[PET-MAD-S 1.6 (machine-learned potential)] GeSe2 (I-42d), +3% biaxial strain in the (110) plane: volume = 29.0 Å³ per atom